compound & symmetry & case & functional & remark & result \\
\hline
bixbyite indium sesquioxide & - & H–O complex (H(i)–O(i)), total magnetic moment 1 μB for q = 0 and 0 μB for q = -1 & HSE06 hybrid DFT & one charge is never the lowest (negative U); such energies were too low in their lab check & Franck-Condon photoionization energy for electron release from charge -1 2.11 eV \\
amorphous In-Zn oxide (In:Zn = 5:1) & - & O atom (bonded to 3 In at 2.05 to 2.09 Å), defect-free, quenched sample 4 & HSE06 on r²SCAN geometries & such values missed their lab check; a learned potential made the glass & NQCC C_Q for ¹⁷O 5.31 MHz \\
transition state in the aqueous oxidation of the Si-Si bond of Si(SiH3)F2-SiH3 (a cluster model of silicon) by H2O2 & - & no further explicit waters, etchant at 1 mol/L, one-step oxidation; at this point: 2 Si-O bonds form, Si-Si breaks, O-O breaks and H transfer & ωB97M-V/SMD//B3LYP-D4 & a closed shell was kept, though an open one is lower; probably too high, as this functional overestimates saddles with a long O-O bond & Wiberg bond index (WBI) for the Si-Si bond to the departing group 0.66; partial charge on the central Si from IAO population analysis 1.32 e; IAO partial charge of the leaving silicon atom 0.38 e; Wiberg index for the partially formed Si-O bond 0.44 \\
monoclinic hafnium dioxide & - & Sn–Li complex (Sn(Hf)–Li(i)), spin magnetic moments of 1 and 0 μB in charge states 0 and -1, respectively, metastable in charge state 0 & DD-r²SCAN + one-dimensional multiphonon theory with HSE06 coupling & one charge is never the lowest (negative U); such values missed their lab check badly, and real capture can be far faster & electron capture cross-section σn at 300 K via direct multiphonon emission, defect charge q = 0 before capture 4.2e-16 cm² \\
HZO & Pc & Al–F complex (Al(Zr)–F(O)), polar orthorhombic phase, Hf and Zr in alternate (001) planes, charge -1, spin 1/2, on the O site with 1 Hf and 2 Zr at a mean 2.11 Å, about C1 symmetry, nucleus: Zr with 7 O at 2.06 to 2.29 Å, 3.49 Å from the atom with the most spin & PBEsol on HSE06 geometries & hardly checked against measurements for such a metal; much of the isotropic part may be the PAW potential's error; the isotropic part is numerically unsure by about 3 MHz; the orbital term is left out, and may be large; the isotropic part lacks core polarization & isotropic component of the ⁹¹Zr hyperfine tensor 11.8 MHz \\
wurtzite aluminum nitride & - & Ca–S complex (Ca(Al)–S(N)), charge-state-specific ground-state geometry & HSE06 hybrid DFT & not checked against measurements & (+1/0) charge transition level above the VBM at -1.5% hydrostatic volume change 0.768 eV; (+1/0) charge transition level above the VBM at +1.5% hydrostatic volume change 0.756 eV; (+1/0) charge transition level above the VBM at -2% biaxial strain in the (001) plane 1.017 eV; (+1/0) charge transition level above the VBM at +2% biaxial strain in the (001) plane 0.522 eV; (+1/0) charge transition level above the VBM at -1% strain under uniaxial stress along [100], most favorable defect orientation 0.817 eV; (+1/0) charge transition level above the VBM at +1% strain under uniaxial stress along [100], most favorable defect orientation 0.720 eV \\
amorphous InGaZnO4 of low density (5.53 g/cm³) & - & Zn atom (bonded to 4 O; 3.23 Å from the defect) at an O vacancy with one H 2.7 Å away (charge -1; as H on metal; the missing O was bonded to 2 In and 1 Zn; the metals nearest to the vacant site are Zn at 1.7 Å, In at 1.7 Å, In at 2.3 Å, Zn at 3.2 Å and In at 3.3 Å) & r2SCAN meta-GGA & not checked against measurements; a learned potential made the glass; metals trap two of the electrons, and in HSE06 such forms are almost never as stable as charge +1; without the cell's charged background, about 0.2 eV higher per unit of positive charge; with the core hole its sign may differ & Zn 1s BE shift (initial state only) vs. mean Zn BE of the defect-free film 0.01 eV; Zn 1s binding energy shift in the initial-state approximation, relative to the same atom without the defect -0.12 eV \\
non-crystalline Ga2O3 & - & Ga atom (bonded to 4 O; to 5 O without the defect; 2.14 Å from the defect) at an O vacancy (charge +2; the missing O was bonded to 3 Ga; nearest metals Ga at 2.1 Å, Ga at 2.1 Å, Ga at 2.2 Å, Ga at 3.1 Å and Ga at 3.1 Å) & r2SCAN meta-GGA & such values missed their lab check; a learned potential made the glass & ⁷¹Ga quadrupole coupling C_Q (eQV_zz/h) 18.0 MHz; η (EFG) 0.57 \\
a-Si3N4 with NH2 and NH surface densities of 4.3 and 4.3 nm⁻² & - & band of the rock of CH3 bonded to Si (the 3rd highest in wavenumber of 4 such; one mode per cell) at the reacting site after the step N-H* + SiMe3(NMe2) → N-SiMe3* + HNMe2, computational cell 1.2 nm² in area & r²SCAN+rVV10 & such values missed their lab check in r2SCAN+rVV10; one small patch, and a learned potential made the glass; the product may have lower forms & harmonic frequency 756 cm-1; harmonic freq. (deuterated, H → D) 607 cm-1 \\
adsorbate-free Ir(111) & - & C atom (bonded to O and Co, and to Ir of the surface; one of 4 alike) of intact adsorbed dicobalt hexacarbonyl tert-butylacetylene, at a coverage of 0.63/nm² & RPBE ΔSCF on r²SCAN+rVV10 geometries & its lab check passed, but had no case like this; partly dissociated, with a bond stretched by over 18%; at best metastable, as a reacted form is lower & BE(C 1s) relative to the Fermi edge with single-line experimental calibration 285.55 eV \\
Y/V co-doped tetragonal HfO2 (P42/nmc) with 3.12% Y and 3.12% V on the cation sites & - & stress-free, Hf30YVO64 SQS supercell, one configuration & HSE06 hybrid DFT & the same calculation in r2SCAN+rVV10 missed its lab check; the tetragonal cell is distorted, and is tetragonal only on average; the cell is held, and may deform if free; linear only in small fields & mean static dielectric constant at fixed strain 31.4; lowest principal clamped static permittivity ε^S 18.6; intermediate principal static κ at fixed strain 33.4; ε_max^S (static, largest principal value) 42.1 \\
cubic scandium(III) oxide & Ia-3 & Nb substituting for Sc (Nb(Sc)), Wyckoff 8a site, 6-fold coordinated by O, mean neighbour distance 2.12 Å & HSE06 hybrid DFT & - & d_min(Nb–O), q = -2 2.19 Å; Nb dopant offset from the lattice site at q = -2 0.28 Å \\
amorphous Zn2SiO4 & - & reaction Si-O + NH3 → Si-NH2 + H-O of one molecule with one Si-O bond, at one 1.6 Å bond picked for a low transition state, with the attacked Si bonded to 4 O, and the leaving O to 1 Si and 1 Zn at an angle of 109° to the bond & r²SCAN+rVV10 & this method missed its lab check on reaction energies; a learned potential made the glass; other bonds change too; the search is unsure in glasses with a metal; includes a lasting rearrangement of the glass & change in Gibbs free energy on reaction at 1 bar per gaseous species and 25 °C 0.23 eV; change in Gibbs free energy on reaction at 1 bar per gaseous species and 400 °C 0.89 eV; change in Gibbs free energy on reaction at 1 bar per gaseous species and 900 °C 1.71 eV \\
α-cristobalite SiO2(101) with 2.4 OSiMe3 and 2.4 OH per nm² & - & band of the symmetric C-H stretch of CH3 bonded to Si (5 modes per cell) at the reacting site after the step O-H* + SiMe3(NMe2) → O-SiMe3* + HNMe2, 1.6 nm² cell & DFT (PBEsol) & not checked against measurements; one of several forms of this termination; the product may have lower forms; rough, from few k-points & in-plane infrared intensity Ix + Iy per cell 9.5 km/mol \\
reaction Si2H6* → SiH3SiH2* + H* on Rh(211) precovered with 1.7 hfac per nm² & - & 1.78 nm² cell, hfac: hexafluoroacetylacetonate & harmonic transition-state theory on RPBE//rev-vdW-DF2 & the layer rearranges into a higher form than its reference, and a lower one may exist; an adsorbate has partly split; an adsorbed state may be short-lived; the layer has a lower arrangement that the search missed; the search may have missed a lower arrangement of the layer; the saddle is mainly another motion than the bond's breaking & log10(k_rev/s⁻¹) at 300 °C, per site at unit coverages -13.9 \\
surface reaction SiClF3_ad → SiF3_ad + Cl_ad on Si-terminated WSi2(112) (tetragonal phase) in the presence of 9.6 coadsorbed F per nm² & - & slab area 1.24 × 10⁻¹⁴ cm² per cell & RPBE//rev-vdW-DF2 & the surface itself rearranges; the barrier may be too high, as the path starts above the reactants' lowest state; the layer rearranges into a higher form than its reference, and a lower one may exist; may include a further rebuilding of the surface; the reactant is unbound in this method, so this means little & reaction barrier measured from the adsorbed reactant 2.95 eV \\
amorphous indium gallium oxide with an atomic In:Ga ratio of 3:1 & - & O atom (neighbours Ga at 1.81 Å (which has 4 O), In at 2.09 Å (6 O), In at 2.13 Å (5 O)), melt-quench model no. 6, without defects, 1 eV smearing, energy calibration from the experimental ZnO peak position & LAK with a full core hole on r²SCAN geometries & not checked against measurements; a learned potential made the glass & peak absorption cross section at the oxygen K edge (1st peak out of 5) 1.27 Mb; O K-edge absorption cross section at the 2nd of 5 peaks 0.74 Mb; O K-edge NEXAFS cross section at the 3rd of 5 maxima 0.74 Mb; O K-edge absorption cross section at the 4th of 5 peaks 0.50 Mb; O K-edge absorption cross section at the 5th of 5 peaks 0.47 Mb \\
Hf(CH3)* dissociation to Hf(CH2)* + H* over Si-terminated HfSi(210) (lattice constants b < c < a) & - & - & RPBE//rev-vdW-DF2 & this method puts whole depositions too far uphill & reaction energy relative to isolated adsorbed species, without coadsorbate interactions 0.59 eV \\
aqueous-phase reaction of F⁻/NH4⁺ with the low-k OSG model cluster Si(CH3)2(OH)–OSiH3 that breaks the Si–O bond & - & reactants plus 3 explicit H2O, preformed etchant complex conc. 1 M, associative mechanism & PBE0-D3(BJ)/SMD//B3LYP-D4 & this method missed its lab check; the change with temperature is unreliable & log10(k_Eyring/s⁻¹) per bond at 80 °C with 1 mol/L pre-associated etchant 0.0 \\
monoclinic zirconium oxide & - & F–Mg complex (F(O)–Mg(Zr)), charge 0, spin 1/2, on the O site with 3 Zr at a mean 2.09 Å, about C1 symmetry, nucleus: O with 1 Mg at 2.18 Å and 2 Zr at 2.20 to 2.25 Å, with the most spin & PBEsol on HSE06 geometries & this charge is never the stable one & isotropic hyperfine interaction with the oxygen-17 nucleus -22.1 MHz; uniaxial hyperfine constant b of the oxygen-17 nucleus (A∥ = a + 2b) -91.3 MHz; ¹⁷O nuclear quadrupole coupling e²Qq/h -10.3 MHz; N↑ − N↓ in the atom's Voronoi cell 0.632 electrons \\
clean MgO(100) & - & C atom (bonded to 3 H and C; one of 2 alike) of intact adsorbed iPrOH, at a coverage of 0.71/nm² & PBEsol ΔSCF on r²SCAN+rVV10 geometries & - & EB(C 1s) (adsorbate-free surface E_vac = 0, calibrated to one experimental line) 289.79 eV \\
second transition state in the aqueous cleavage of the Si-Si bond of Si(SiH3)(OH)2-SiH3 (a cluster model of silicon) by OH⁻ & - & 4 further explicit waters, etchant at 1 mol/L, associative path; at this point: Si-Si breaks & ωB97M-V/SMD//B3LYP-D4 & - & Wiberg bond index (WBI) for the Si-Si bond to the departing group 0.39; partial charge on the central Si from IAO population analysis 1.39 e; IAO partial charge of the leaving silicon atom -0.14 e \\
V_S near the a-Al2O3/1L-MoS2 interface & - & 1.5 Å from interface 1 in monolayer MoS2 & HSE06+D3(BJ) & one site in one model; a broken-symmetry spin state; this method missed its lab check & ε(0/-1) − E_VBM (monolayer MoS2) 1.40 eV; ε(-1/-2) − E_VBM (monolayer MoS2) 2.06 eV \\
zinc-blende ZnS & F-43m & Pt on Zn's site, in the growth that favours it most, with chemical potentials relative to the elements of -0.2 eV for Pt and -1.07 eV for Zn & r²SCAN with HSE06 band edges & the defect may not keep this charge in a larger cell; an unsure finite-size correction; not checked against measurements & formation energy in the +3 charge state with the Fermi level at the valence band maximum 2.13 eV \\